amorphous Ga2O3, Ga atom (bonded to 4 O at 1.84 to 1.86 Å) (the lower in coupling of 2 such), pristine structure from quench run 8 by DFT-r2SCAN (remark: such values missed their lab check; a learned potential made the glass) → ⁷¹Ga NMR quadrupolar coupling parameter C_Q -21.7 MHz, ηQ 0.78
amorphous indium gallium oxide with an atomic In:Ga ratio of 1:2, Ga atom (bonded to 4 O at 1.76 to 1.92 Å), pristine structure from quench run 7 by HSE06 on r2SCAN geometries (remark: such values missed their lab check; a learned potential made the glass; the sign means little, as η is near 1) → ⁷¹Ga NMR quadrupolar coupling parameter C_Q 19.9 MHz
amorphous gallium zinc oxide with an atomic Ga:Zn ratio of 5:1, Ga atom (bonded to 4 O; 3.22 Å from the defect) at interstitial H (charge -1; as H on metal; nearest metals Ga at 1.6 Å, Ga at 2.7 Å, Ga at 3.2 Å, Ga at 3.2 Å and Zn at 3.4 Å) by DFT-r2SCAN (remark: such values missed their lab check; a learned potential made the glass; usually not the lowest form at this charge; includes a lasting rearrangement of the glass) → ⁷¹Ga NMR quadrupolar coupling parameter C_Q 13.5 MHz, ηQ 0.80
a-InGaZnO (In:Ga:Zn = 2:3:1), Ga atom (bonded to 4 O; 2.79 Å from the defect) at an O vacancy holding one H (charge +1; as H on metal; the missing O was bonded to 1 In and 2 Ga; nearest metals Ga at 1.6 Å, In at 2.5 Å, Ga at 2.8 Å, Ga at 2.8 Å and In at 3.2 Å) by HSE06 on r2SCAN geometries (remark: such values missed their lab check; a learned potential made the glass; includes a lasting rearrangement of the glass; the sign means little, as η is near 1) → ⁷¹Ga NMR quadrupolar coupling parameter C_Q -9.5 MHz